DFT results

rearranged form of bare monoclinic HfO2(001), after replacing 0.9 O per nm² by S, reaction O(surface) + 1/2 S2(g) → S(surface) + 1/2 O2(g), 1.05 nm² surface cell by r²SCAN+rVV10 (remark: not checked against measurements) -> ΔE_r averaged over coverage from 0 to this value 1.30 eV